Calculations on Br4 F2 K2 W1 (C2/m, monoclinic) with HSE yield a computed band gap of 1.7 eV.
Calculations on HfMnNiAl5 (I4mm) with r²SCAN yield a Curie temperature of 509 K, a mean field temperature of 637 K, a Curie Weiss temperature of 637 K and a magnon bandwidth of 134 meV.